Calculated properties

Within HSE06, C_N-C_N in zinc-blende boron nitride (charge -1, spin 1/2, about C2v symmetry, nucleus: B with 1 C at 1.56 Å and 3 N at 1.57 to 1.58 Å, 1.56 Å from the atom with the most spin, mean of 4 alike) is found to have a quadrupole coupling eQVzz/h of ¹¹B of -1.67 MHz, a field-gradient asymmetry η of 0.14, a net spin on the atom (in its Voronoi cell) of -0.003 electrons, a net s spin on the atom (in its PAW sphere) of -0.002 electrons and a net p spin on the atom (in its PAW sphere) of -0.006 electrons.